PBEsol predicts that C2 Cr1 N4 Nb4 V1 in Cm, #8 has an electronic DOS in a window of about ±0.4 eV centered on the Fermi energy of 0.387 states/eV per atom, a shear modulus (VRH average) of 192.4 GPa, a polycrystalline Young's modulus (Hill) of 481.3 GPa, a max. Γ phonon freq. (computed cell) of 694.7 1/cm, an energy relative to the composition-weighted average of Nb2VCN2 and Nb2CrCN2 in their Amm2 forms of -7.740 meV atom⁻¹ and a Hill-averaged Poisson ratio of 0.251. LDA predicts that Ca1 In2 Sn8 Sr1 in C2/m, #12 has an electronic DOS in a window of about ±0.4 eV centered on the Fermi energy of 0.431 states/eV per atom and an energy relative to the composition-weighted average of SrInSn4 and CaInSn4 in their Immm forms of 4.070 meV atom⁻¹. rev-vdW-DF2 gives C1 Mo1 N1 Ta1 in P31m, #157 an electronic DOS in a window of about ±0.4 eV centered on the Fermi energy of 0.198 states/eV per atom. MS-B86bl gives Cu6 Ta1 V1 Zn4 in I4/mmm, #139 an electronic DOS in a window of about ±0.4 eV centered on the Fermi energy of 0.487 states/eV per atom. HSE06 predicts that ZrMo4VN6 in R3 (on the lattice of ZrNb4VN6) has an electronic DOS in a window of about ±0.4 eV centered on the Fermi energy of 0.479 states/eV per atom. PBEsol predicts that Al1 C1 Ti2 in R3m, #160 has an electronic DOS in a window of about ±0.4 eV centered on the Fermi energy of 0.427 states/eV per atom and a max. Γ phonon freq. (computed cell) of 689.4 1/cm. SCAN+rVV10 predicts that Bi4 O4 Te3 in Amm2, #38 (on the lattice of Bi4Se3O4) has an electronic DOS in a window of about ±0.4 eV centered on the Fermi energy of 0.111 states/eV per atom. GFN1-xTB (tight binding) predicts that Mo1 Nb3 S8 in R3m, #160 (remark: doubtful: it relaxed to a cell whose proportions differ from the given one's by over 8%) has an electronic DOS in a window of about ±0.4 eV centered on the Fermi energy of 0.803 states/eV per atom. PBEsol gives Mn3 Mo1 Nb3 Ta3 W2 in Imm2, #44 an electronic DOS in a window of about ±0.4 eV centered on the Fermi energy of 0.635 states/eV per atom, a shear modulus (VRH average) of 101.8 GPa, a polycrystalline Young's modulus (Hill) of 268.1 GPa, a max. Γ phonon freq. (computed cell) of 252.7 1/cm, an energy relative to the composition-weighted average of TaNbMoMn and TaNbWMn in their F-43m forms of -0.323 meV atom⁻¹ and a Hill-averaged Poisson ratio of 0.317. r2SCAN-L gives Cu2 In1 Mg1 Zr8 in I4/mmm, #139 an electronic DOS in a window of about ±0.4 eV centered on the Fermi energy of 0.857 states/eV per atom. rSCAN gives Hf5FeS6 in P-31m (remark: not the ground state) an electronic DOS in a window of about ±0.4 eV centered on the Fermi energy of 0.423 states/eV per atom, a DOS spin polarization near E_F of 6.42 % and a highest spin magnetic moment among all atomic sites of 3.076 Bohr magnetons. optB86b-vdW gives Ba1 Pt1 Si3 in I4mm, #107 an electronic DOS in a window of about ±0.4 eV centered on the Fermi energy of 0.337 states/eV per atom. r2SCAN gives Al5Sb3O3 in Pmm2 an electronic DOS in a window of about ±0.4 eV centered on the Fermi energy of 0.083 states/eV per atom. r2SCAN-L gives B4 Ni5 Rh1 Sc2 in Cmmm, #65 an electronic DOS in a window of about ±0.4 eV centered on the Fermi energy of 0.525 states/eV per atom. HSE06 predicts that Ba1 Bi1 Ca1 Sn1 in Pmmm, #47 has an electronic DOS in a window of about ±0.4 eV centered on the Fermi energy of 0.431 states/eV per atom and a max. Γ phonon freq. (computed cell) of 148.8 1/cm. v2-sregTM predicts that Ge3 P4 in Fd-3m, #227 has an electronic DOS in a window of about ±0.4 eV centered on the Fermi energy of 0.470 states/eV per atom. LDA predicts that InGa4AlNSb5 in Cm has an electronic DOS in a window of about ±0.4 eV centered on the Fermi energy of 0.153 states/eV per atom. r2SCAN predicts that Hf2 Pt9 Ti1 in P-3m1, #164 has an electronic DOS in a window of about ±0.4 eV centered on the Fermi energy of 0.424 states/eV per atom, a max. Γ phonon freq. (computed cell) of 200.7 1/cm and an energy relative to the composition-weighted average of TiPt3 and HfPt3 in their Pm-3m forms of 6.881 meV atom⁻¹. r2SCAN gives BaBi5 in C2/m an electronic DOS in a window of about ±0.4 eV centered on the Fermi energy of 0.504 states/eV per atom. optB86b-vdW predicts that AlB2 in P6/mmm has an electronic DOS in a window of about ±0.4 eV centered on the Fermi energy of 0.127 states/eV per atom. PBEsol gives Co2 Mn1 Ni2 in C2/m, #12 an electronic DOS in a window of about ±0.4 eV centered on the Fermi energy of 1.542 states/eV per atom, a DOS spin polarization near E_F of -2.18 %, a shear modulus (VRH average) of 101.0 GPa, a polycrystalline Young's modulus (Hill) of 241.9 GPa, a max. Γ phonon freq. (computed cell) of 280.6 1/cm and a highest spin magnetic moment among all atomic sites of 2.135 Bohr magnetons. PBEsol gives Hf4Nb4NiPd3 in I4mm an electronic DOS in a window of about ±0.4 eV centered on the Fermi energy of 0.778 states/eV per atom, a shear modulus (VRH average) of 57.25 GPa, a polycrystalline Young's modulus (Hill) of 153.5 GPa, an energy relative to the composition-weighted average of HfNbPd and HfNbNi in their P4/nmm forms of 8.478 meV atom⁻¹, a Hill-averaged Poisson ratio of 0.340 and a polycrystalline P-wave velocity of 4.498 km s⁻¹. optB88-vdW predicts that Ca3 La3 Pd1 Pt2 Rh3 in C2, #5 has an electronic DOS in a window of about ±0.4 eV centered on the Fermi energy of 0.379 states/eV per atom. TM gives La6 O2 Sn3 in I4/mmm, #139 an electronic DOS in a window of about ±0.4 eV centered on the Fermi energy of 0.560 states/eV per atom. LAK gives La2 Pd1 Sn1 in P4/mmm, #123 an electronic DOS in a window of about ±0.4 eV centered on the Fermi energy of 0.802 states/eV per atom. r2SCAN gives Ag1 La1 Mg1 Si2 in F222, #22 an electronic DOS in a window of about ±0.4 eV centered on the Fermi energy of 0.359 states/eV per atom. HSE06 predicts that Fe3 Hf8 Ni1 in P422, #89 has an electronic DOS in a window of about ±0.4 eV centered on the Fermi energy of 0.586 states/eV per atom. LDA gives Al2 B4 Cr1 Mn3 in Cm, #8 an electronic DOS in a window of about ±0.4 eV centered on the Fermi energy of 0.631 states/eV per atom and a highest spin magnetic moment among all atomic sites of 0.000 Bohr magnetons. r2SCAN predicts that Lu1 O4 W1 in P2/c, #13 (at 15 GPa) has an electronic DOS in a window of about ±0.4 eV centered on the Fermi energy of 0.413 states/eV per atom. HSEsol predicts that Al4 Co6 Nb1 Ta1 in I4/mmm, #139 (-0.75% biaxial strain in the (001) plane) has an electronic DOS in a window of about ±0.4 eV centered on the Fermi energy of 0.322 states/eV per atom, an energy relative to the unstrained structure of 1.883 meV atom⁻¹ and a direction-averaged in-plane stress σ_ip (positive for tension) of -3.433 GPa. LDA (VWN) gives B2 Co1 Ni2 Sc1 in Cccm, #66 an electronic DOS in a window of about ±0.4 eV centered on the Fermi energy of 0.473 states/eV per atom. HSE12s predicts that C6 Si3 Ta2 Zr1 in P3m1, #156 has an electronic DOS in a window of about ±0.4 eV centered on the Fermi energy of 0.267 states/eV per atom.